Computed values

r²SCAN run on Os-Pd compound Os5Pd2 in R-3m, No. 166, (0001) face finished: r²SCAN adsorption energy E_ads of molecularly adsorbed H2 = -0.14 eV
r²SCAN run on B4Hf2N4Zr5 in P6_3/mmc, No. 194 finished: magnetic moment per atom = 0.0 μB per atom
r²SCAN run on Ca7Al in P4/mmm finished: crystallographic density D_x = 1.66 g cm⁻³, E_coh = 2.33 eV per atom, electronic density of states at the Fermi level N(E_F) = 0.876 per eV per atom
r2SCAN+rVV10 run on hafnium mercury boride Hf2Hg2B3 in P-3m1, No. 164 finished: V/N = 14 Å³ per atom
HSE06 run on potassium beta-gallate (Ga11KO17) finished: computed minimum direct band gap = 4.37 eV
r2SCAN+rVV10, without spin-orbit coupling, averaged at 300 K, over all directions run on Cs3K(TeO3)2 in P-3m1 finished: average effective mass of holes = 5.82 m₀
r²SCAN run on Mn-Rh-Ga-Bi compound Mn2Rh4GaBi2 in Cmcm, No. 63 (remark: the magnetic order is undecided) finished: energy gain of the FM state over the most stable alternative spin configuration = 2 meV per magnetic atom
r2SCAN+rVV10 run on AsFGeS3 in C2/m, No. 12, (0 0 1) face (remark: about 2.7 eV less on a face of like energy) finished: semilocal ionization energy = 7.82 eV, semilocal EA = 5.46 eV